Calculated properties

formula; system; theory; remark; result
amorphous indium gallium zinc oxide with an atomic ratio of In:Ga:Zn = 5:1:3; "O atom (bonded to 2 In and 3 Zn; 3.15 Å from the defect) at interstitial H (charge -1; as H on metal; nearest metals Zn at 1.7 Å, In at 1.9 Å, In at 2.9 Å, Zn at 3.1 Å and In at 3.5 Å)"; HSE06 on r2SCAN geometries; "such values missed their lab check; a learned potential made the glass; usually not the lowest form at this charge; includes a lasting rearrangement of the glass"; oxygen-17 quadrupolar coupling C_Q 1.87 MHz
bare (110) face of RuAl; "surface Ru atom (bonded to H, 6 Al and 4 Ru; level with the adsorbate-free surface's top heavy atom; one of 2 alike) beside intact adsorbed Zr(NMe2)4, surface concentration Γ = 1.00 nm⁻²"; r2SCAN on r2SCAN+rVV10 geometries; -; "Q_Bader of Ru (ground state) -1.77 e; Ru Bader charge (core-hole state, incl. hole charge) -1.60 e"